Formula	Case	Functional	Remark	Zn 2p3/2 relative binding energy (substrate line set to zero) [eV]	Zn 2p3/2 initial-state shift vs. the substrate line [eV]
(0001)-oriented wurtzite-phase ZnO, surface-hydroxylated to 5.6 bridging OH groups/nm²	surface Zn atom (bonded to 4 O, and to O of the adsorbate; 1.1 Å below the adsorbate-free surface's top heavy atom; one of 2 alike) beside the adsorbed product of the step OH* + EtOH → OEt* + H2O, θ = 0.92 nm⁻²	r²SCAN ΔSCF on r²SCAN+rVV10 geometries	the slab has an unscreened polarization field; the slab's own field lowers the top's lines by roughly 0.2 eV against the substrate's; the product may have lower forms	0.41	0.12